First-principles data

the (100) KCuHfSe3 surface [P21/m, no. 11] was studied in r2SCAN meta-GGA, where its surface energy per unit area equals 0.26 J m-2.
CuIn15Te8S16 [Cm, no. 8] was studied in HSEsol, where its magnetization M equals 0.05 μB/atom.
Within r²SCAN+rVV10, orthorhombic molybdenum trioxide (nonmagnetic calculation) is found to have a formation energy of -2.07 eV/atom. When MoO3 (Pnma) is measured, the formation enthalpy is -181.5 kcal/mol, or -1.968 eV/atom.
Ti2ZnSb3 [P-4m2, no. 115] was studied in r2SCAN meta-GGA, where its decomposition energy (negative if stable) equals 40 meV per atom and its D(EF) equals 0.53 per eV per atom.
NaBa31O31Br [I4mm, no. 107] was studied in PBE0, where its volumetric mass density equals 5.89 g/cm^3 and its decomposition energy (negative if stable) equals 25 meV per atom.
Hf9Hg5C8 [C2/m, no. 12] was studied in r2SCAN meta-GGA, where its cell volume per atom equals 15.7 Å³ per atom.
CsTi9AlSn2Sb4 [P-6m2, no. 187] was studied in r²SCAN+rVV10 (remark: the magnetic order is undecided), where its magnetization M equals 0.02 μB/atom.
Within HSE06 hybrid DFT, CuZn10Ga3Al4TaV5N24 [P1, no. 1] is found to have a calculated energy band gap of 2.12 eV.